G0W0 with spin-orbit coupling run on MgCd3S4 (P-43m) finished: calculated band gap = 3.10 eV
HSE06 run on ZrSn7O16 (Immm, no. 71) finished: calculated band gap = 3.36 eV
an optimally tuned hybrid with spin-orbit coupling run on LuAP (LuAP) finished: calculated band gap = 8.89 eV
r2SCAN run on Lu3Pt4 (R-3, no. 148) finished: calculated band gap = 0.00 eV